interstitial H near the Si₃N₄/Si(111) interface, 4.1 Å into the Si from interface 2, bonded to 2 Si at charge +1, bonded to 1 Si at charge -1, Fermi level at the VBM of Si, against H2 molecules by HSE06 (remark: one site in one model; its depth differs with its charge; not checked against measurements) -> formation energy, charge state -1 2.45 eV
RhCp adsorbed on Si-terminated MnP-type RhSi(011) (axes b < a < c) precovered with 15.2 Si per nm², 1.58 nm² cell by r2SCAN+rVV10//rev-vdW-DF2 (remark: the same calculation in rev-vdW-DF2 missed its lab check on clean surfaces) -> energy of formation from Rh(s), CH₄(g) and H₂(g) 4.87 eV, ΔE_ads relative to the clean surface (positive = weaker adsorption) -0.09 eV